DFT results

Si monovacancy near the SiO$_{2}$/Si(001) interface (model 3), 4.9 Å into the Si from interface 1, at a site bonded to 4 Si; hybrid DFT (HSE06) (remark: one site in one model; a broken-symmetry spin state); net spin moment (charge state 0) 0.00 μB; shortest distance across the vacancy, Si-Si (charge state 0) 2.69 Å; largest Hirshfeld spin of one atom, on Si (charge state 0) 0.43 μB
unsaturated Ga bond with As_2O back-bonds near the interface of Al$_{2}$O$_{3}$ on cation-terminated In$_{0.5}$Ga$_{0.5}$As(001), 0.5 Å into the In0.5Ga0.5As from interface 2, the lower cation-terminated (001) face of In0.5Ga0.5As against Al2O3, total charge 0, reaction: Ga-F + H2O → Ga-OH + HF; HISS (remark: one path at one site in one model; an end point may not be fully relaxed; more than one step, with one saddle converged; the path dips below its end; not checked against measurements); reverse barrier 0.69 eV